Simulation summary

Cu₃NiLa₃ (#2) | DFT (r2SCAN) | density of states within about 0.4 eV of the Fermi energy: 0.718 states/eV per atom